DFT results

Calculations on the interface of In0.125Al0.75Ga0.125N with GaN (substrate: GaN(0001)) with HSE06+SOC yield an electron barrier from the first layer into the second of -0.494 eV, a theoretical first layer's gap of 4.084 eV and a theoretical second layer's gap of 3.223 eV.
With DFT-HSE06, we obtain for Cl_i at the In0.25Ga0.75As/GaAs(001) heterointerface (1.56×10¹⁴ per cm²) an energy relative to the main interface site (as an interstitial, in the interior of GaAs) of 0.41 eV, an energy relative to the main interface site (as an interstitial, in the interface) of 0.00 eV and an energy relative to the main interface site (as an interstitial, in the interior of In0.25Ga0.75As) of -0.06 eV.
Calculations on 1L GaSe on an In(101) electrode with r2SCAN+rVV10 with HSE06 band edges (remark: this method failed a lab check: a barrier's change between two contacts, against spectra) yield an electron barrier of 0.601 eV and a hole barrier of 2.387 eV.
Calculations on P-3m1 HfS2(0001) on Ibam SiS2(100) with r2SCAN+rVV10 yield a work of separation of 0.13 J/m², a shortest distance across of 3.52 Å and an interface dipole of 0.08 eV.
With r2SCAN+rVV10 with HSE06 band edges, we obtain for the tetragonal Pb2ZrTiO6(100) [perovskite (110)]/orthorhombic Ag2SO4(011) heterointerface a valence offset (film less substrate) of 0.99 eV.
With dielectric-dependent PBE0, we obtain for amorphous Hf0.9B0.1O1.42N0.35 on Si (remark: a learned potential made the glass; this method failed its lab check) a theoretical insulator gap of 4.796 eV.
Calculations on the tetragonal MgF2(110)/hexagonal BN(0001) heterointerface with r2SCAN+rVV10 with HSE06 band edges yield a valence offset (film less substrate) of -4.90 eV and a conduction offset (film less substrate) of -0.79 eV.
With r2SCAN with HSE06 band edges, we obtain for Ru2Si on Si(111), with segregated P (remark: this method failed its lab check) an electron barrier of 0.53 eV and a hole barrier of 0.58 eV.